Computed values

the gas-phase silylation reaction InF3 + SiH2Cl2 → In(SiHCl2)F2 + HF was studied in ωB97X-D3(BJ), where its In-Si distance (new bond, first product) equals 2.51 Å, its Mayer bond index for the In-Si bond formed in the first product equals 0.89, its partial atomic charge (Hirshfeld) on In in product 1 equals 0.68 e, its new H–F bond length in the second product equals 0.93 Å and its Mayer bond order (MBO) of the newly formed H–F bond in the second product equals 0.97.